Computed values

| crystal | symmetry | method | remark | energy of mixing from Fr2KLaI6 and Cs2KLaI6 in the Fm-3m structure [meV/atom] |
|---|---|---|---|---|
| FrCsKLaI6 | F-43m | r²SCAN+D3(BJ) | doubtful: the cell and its end members may not have kept one structure | -0.015 |